First-principles data

CaPd5 (space group P6/mmm), r2SCAN structure by HSE06 + Boltzmann transport with a constant mean free path (remark: not checked against measurements) -> transverse orbital magnetoresistance Δρ/ρ (averaged over three axes, with field times mean free path at 100 T nm) 2.0 %, transverse orbital magnetoresistance Δρ/ρ (averaged over three axes, with field times mean free path at 1000 T nm) 41 %, longitudinal orbital magnetoresistance Δρ/ρ (averaged over three axes, with field times mean free path at 100 T nm) 1.0 %, longitudinal orbital magnetoresistance Δρ/ρ (averaged over three axes, with field times mean free path at 1000 T nm) 16 %
calcium copper silicide CaCu₂Si₂ (space group I4/mmm), r2SCAN structure by HSE06 + Boltzmann transport with a constant mean free path (remark: not checked against measurements) -> transverse orbital magnetoresistance Δρ/ρ (averaged over three axes, with field times mean free path at 100 T nm) 0.48 %, transverse orbital magnetoresistance Δρ/ρ (averaged over three axes, with field times mean free path at 1000 T nm) 19 %, longitudinal orbital magnetoresistance Δρ/ρ (averaged over three axes, with field times mean free path at 100 T nm) 0.20 %, longitudinal orbital magnetoresistance Δρ/ρ (averaged over three axes, with field times mean free path at 1000 T nm) 9.1 %
VRh intermetallic (space group P4/mmm), r2SCAN structure by PBEsol + Boltzmann transport with a constant mean free path (remark: not checked against measurements; the lattice has imaginary phonons at 295 K in one or more functionals) -> transverse orbital magnetoresistance Δρ/ρ (averaged over three axes, with field times mean free path at 100 T nm) 0.44 %, transverse orbital magnetoresistance Δρ/ρ (averaged over three axes, with field times mean free path at 1000 T nm) 11 %, longitudinal orbital magnetoresistance Δρ/ρ (averaged over three axes, with field times mean free path at 100 T nm) 0.18 %, longitudinal orbital magnetoresistance Δρ/ρ (averaged over three axes, with field times mean free path at 1000 T nm) 5.1 %
lithium magnesium palladium antimonide LiMgPdSb (space group F4̄3m), r2SCAN structure by r²SCAN + Boltzmann transport with a constant mean free path (remark: not checked against measurements; the lattice has imaginary phonons at 295 K in one or more functionals) -> transverse orbital magnetoresistance Δρ/ρ (averaged over three axes, with field times mean free path at 100 T nm) 3.6 %, transverse orbital magnetoresistance Δρ/ρ (averaged over three axes, with field times mean free path at 1000 T nm) 120 %, longitudinal orbital magnetoresistance Δρ/ρ (averaged over three axes, with field times mean free path at 100 T nm) 3.2 %, longitudinal orbital magnetoresistance Δρ/ρ (averaged over three axes, with field times mean free path at 1000 T nm) 37 %
lanthanum aluminum silicide LaAlSi₂ (space group P3̄m1), r2SCAN structure by r²SCAN + Boltzmann transport with a constant mean free path (remark: not checked against measurements) -> transverse orbital magnetoresistance Δρ/ρ (averaged over three axes, with field times mean free path at 100 T nm) 2.3 %, transverse orbital magnetoresistance Δρ/ρ (averaged over three axes, with field times mean free path at 1000 T nm) 76 %, longitudinal orbital magnetoresistance Δρ/ρ (averaged over three axes, with field times mean free path at 100 T nm) 1.8 %, longitudinal orbital magnetoresistance Δρ/ρ (averaged over three axes, with field times mean free path at 1000 T nm) 31 %
palladium bismuth sulfide Pd₃Bi₂S₂ (space group C2/m), r2SCAN structure, axes c < b < a by HSE06 + Boltzmann transport with a constant mean free path (remark: not checked against measurements) -> transverse orbital magnetoresistance Δρ/ρ (averaged over three axes, with field times mean free path at 100 T nm) 1.6 %, transverse orbital magnetoresistance Δρ/ρ (averaged over three axes, with field times mean free path at 1000 T nm) 47 %, longitudinal orbital magnetoresistance Δρ/ρ (averaged over three axes, with field times mean free path at 100 T nm) 0.79 %, longitudinal orbital magnetoresistance Δρ/ρ (averaged over three axes, with field times mean free path at 1000 T nm) 15 %
ε-NiIn (space group P6/mmm), r2SCAN structure by LAK + Boltzmann transport with a constant mean free path (remark: not checked against measurements) -> transverse orbital magnetoresistance Δρ/ρ (averaged over three axes, with field times mean free path at 100 T nm) 0.62 %, transverse orbital magnetoresistance Δρ/ρ (averaged over three axes, with field times mean free path at 1000 T nm) 20 %, longitudinal orbital magnetoresistance Δρ/ρ (averaged over three axes, with field times mean free path at 100 T nm) 0.31 %, longitudinal orbital magnetoresistance Δρ/ρ (averaged over three axes, with field times mean free path at 1000 T nm) 9.4 %
Mo₂BC (space group Cmcm), r2SCAN structure, axes c < a < b by r²SCAN+SOC + Boltzmann transport with a constant mean free path (remark: not checked against measurements; the lattice has imaginary phonons at 295 K in one or more functionals) -> transverse orbital magnetoresistance Δρ/ρ (averaged over three axes, with field times mean free path at 100 T nm) 1.8 %, transverse orbital magnetoresistance Δρ/ρ (averaged over three axes, with field times mean free path at 1000 T nm) 47 %, longitudinal orbital magnetoresistance Δρ/ρ (averaged over three axes, with field times mean free path at 100 T nm) 0.80 %, longitudinal orbital magnetoresistance Δρ/ρ (averaged over three axes, with field times mean free path at 1000 T nm) 13 %
Sr3Sn5 (space group Cmcm), r2SCAN structure, axes b < a < c by r²SCAN + Boltzmann transport with a constant mean free path (remark: not checked against measurements) -> transverse orbital magnetoresistance Δρ/ρ (averaged over three axes, with field times mean free path at 100 T nm) 3.4 %, transverse orbital magnetoresistance Δρ/ρ (averaged over three axes, with field times mean free path at 1000 T nm) 87 %, longitudinal orbital magnetoresistance Δρ/ρ (averaged over three axes, with field times mean free path at 100 T nm) 1.8 %, longitudinal orbital magnetoresistance Δρ/ρ (averaged over three axes, with field times mean free path at 1000 T nm) 33 %
LaCu2Sn2 (space group P4/nmm), r2SCAN structure by LAK + Boltzmann transport with a constant mean free path (remark: not checked against measurements) -> transverse orbital magnetoresistance Δρ/ρ (averaged over three axes, with field times mean free path at 100 T nm) 4.0 %, transverse orbital magnetoresistance Δρ/ρ (averaged over three axes, with field times mean free path at 1000 T nm) 69 %, longitudinal orbital magnetoresistance Δρ/ρ (averaged over three axes, with field times mean free path at 100 T nm) 2.2 %, longitudinal orbital magnetoresistance Δρ/ρ (averaged over three axes, with field times mean free path at 1000 T nm) 32 %
NiSbSe (space group P2₁3), r2SCAN structure by r²SCAN + Boltzmann transport with a constant mean free path (remark: not checked against measurements) -> transverse orbital magnetoresistance Δρ/ρ (averaged over three axes, with field times mean free path at 100 T nm) 1.1 %, transverse orbital magnetoresistance Δρ/ρ (averaged over three axes, with field times mean free path at 1000 T nm) 50 %, longitudinal orbital magnetoresistance Δρ/ρ (averaged over three axes, with field times mean free path at 100 T nm) 0.76 %, longitudinal orbital magnetoresistance Δρ/ρ (averaged over three axes, with field times mean free path at 1000 T nm) 26 %
RbAu₅ intermetallic (space group P6/mmm), r2SCAN structure by r²SCAN + Boltzmann transport with a constant mean free path (remark: not checked against measurements) -> transverse orbital magnetoresistance Δρ/ρ (averaged over three axes, with field times mean free path at 100 T nm) 2.5 %, transverse orbital magnetoresistance Δρ/ρ (averaged over three axes, with field times mean free path at 1000 T nm) 53 %, longitudinal orbital magnetoresistance Δρ/ρ (averaged over three axes, with field times mean free path at 100 T nm) 1.2 %, longitudinal orbital magnetoresistance Δρ/ρ (averaged over three axes, with field times mean free path at 1000 T nm) 21 %